DFT results

Compound	System	Method	Remark	O 1s binding energy shift in the initial-state approximation, relative to the O mean in the pristine film [eV]	O 1s BE shift (initial state only, same atom, defective minus pristine) [eV]
low-density amorphous structure of InGaZnO$_4$ at 5.24 grams per cubic centimetre	O atom (bonded to 1 In and 2 Ga; 3.04 Å from the defect) at an O vacancy (charge +2; the missing O was bonded to 1 In and 2 Ga; nearest metals Ga at 1.9 Å, Ga at 2.0 Å, In at 2.6 Å, In at 3.0 Å and Zn at 3.5 Å)	r2SCAN	not checked against measurements; a learned potential made the glass; without the cell's charged background, about 0.2 eV higher per unit of positive charge; with the core hole its sign may differ	0.71	0.24